clean TiN(100) surface, reaction [C3H5O]* + Ru(EtCp)2 → EtCp* + [C3H5O]Ru(EtCp)* (Ru(EtCp)2 = bis(ethylcyclopentadienyl)ruthenium) at a full inhibitor layer of acetone (bound by acetone → C3H5O* + ½ H2; 3.4 per nm²), supercell area 1.78 nm², p_gas = 10 Pa
functional: transition-state theory on optB88-vdW//r²SCAN+rVV10
remark: not checked against measurements; from a constrained structure, not a true saddle; with estimated vibrations
activation energy of the reaction from the adsorbed state, from the local Arrhenius slope at 250 °C: 4.71 eV
base-10 logarithm of the unimolecular rate constant from the adsorbed state in s⁻¹ at 250 °C: -31.9
decadic logarithm of the reaction probability per incident molecule at 250 °C: -42.7

amorphous HfO₂ with 6.7 OH per 100 Å² of surface, (cyclopentadienyl)tris(dimethylamido)hafnium adsorbed on a full inhibitor layer of octylphosphonic acid (bound by OctPO3H2 + OH* → PC8H17O3* + H* + H2O; 5.0 per nm²), less one molecule per cell,, 1.19 nm² supercell
functional: transition-state theory on r²SCAN+rVV10
remark: not checked against measurements; one patch of a glass that a learned potential made; the reference layer relaxed to a lower form; with estimated vibrations
Arrhenius activation energy E_a,des for desorption of the intact molecule, T = 250 °C: 0.66 eV
log10 A (s⁻¹), molecular desorption, 250 °C: 19.1
log10 of the rate coefficient for molecular desorption in s⁻¹ at 150 °C: 11.2
log10 of the rate coefficient for molecular desorption in s⁻¹ at 250 °C: 12.8

bare Ru(0001), reaction C6H18NSi2* → CH2* + C5H16NSi2* at a full inhibitor layer of hexamethyldisilazane (bound by SiMe3(NHSiMe3) → Si2C6H18N* + ½ H2; 1.9 per nm²), 1.57 nm² cell
functional: RPBE//r²SCAN+rVV10
remark: r2SCAN+rVV10 missed its lab check on layers' densities and losses; the products may lie far above their lowest places
reaction energy to the adsorbed products: -0.21 eV

W(110), with half a layer of O in threefold hollows (2×1), MoO2Cl2 adsorbed, 1.13 nm² cell, gas at 10 Pa
functional: transition-state theory on optB88-vdW//r²SCAN+rVV10
remark: not checked against measurements; a bond of the adsorbed molecule is much longer than in the gas
log₁₀ of the equilibrium fractional surface coverage of the undissociated molecule at 250 °C, reactions excluded: 0.0

Cu (111), bare, HfCl4 adsorbed on a full inhibitor layer of octylphosphonic acid (bound by OctPO3H2 → PC8H18O3* + ½ H2; 5.4 per nm²), supercell area 1.48 nm², p_gas = 10 Pa
functional: transition-state theory on rev-vdW-DF2//r²SCAN+rVV10
remark: not checked against measurements; with estimated vibrations
log₁₀ of the equilibrium fractional surface coverage of the undissociated molecule at 250 °C, reactions excluded: -10.8

amorphous SiO2 with 4.1 OH per nm², dicarbonyl(cyclopentadienyl)(ethyl)ruthenium adsorbed on a full inhibitor layer of bis(dimethylamino)dimethylsilane (bound by SiMe2(NMe2)2 + H* → SiC4H12N* + C2H7N; 2.1 per nm²), less one molecule per cell,, 1.45 nm² cell
functional: transition-state theory on ωB97M-V//r²SCAN+rVV10
remark: not checked against measurements; one patch of a glass that a learned potential made; the reference layer relaxed to a lower form; the slab has a lower form; with estimated vibrations
Arrhenius activation energy E_a,des for desorption of the intact molecule, T = 250 °C: 0.73 eV
log10 of the rate coefficient for molecular desorption in s⁻¹ at 150 °C: 9.2
log10 of the rate coefficient for molecular desorption in s⁻¹ at 250 °C: 10.9
log10 of the rate coefficient for molecular desorption in s⁻¹ at 350 °C: 12.0